DFT results

With DFT (r2SCAN), we obtain for SrScB12 [P4/mmm] a minimum B–B interatomic distance of 1.62 Å, a closest Sc–B contact distance of 3.00 Å and a closest Sr–B contact distance of 3.03 Å.
With DFT (r2SCAN), we obtain for LaY3Au2 [Pmc21] a closest Y–Au contact distance of 2.87 Å and a closest La–Au contact distance of 3.03 Å.